Simulation summary

r2SCAN on HSE06 geometries gives a complex of an yttrium substitutional on zirconium and a magnesium substitutional on zirconium (Y_Zr–Mg_Zr) in monoclinic zirconium oxide (q = 0, S = 1/2, approximately C1 symmetry) a total spin population on the Mg atoms of 0.00 electrons, a total spin population on the O atoms of 1.01 electrons, a total spin population on the Y atoms of 0.00 electrons and a total spin population on the Zr atoms of -0.02 electrons.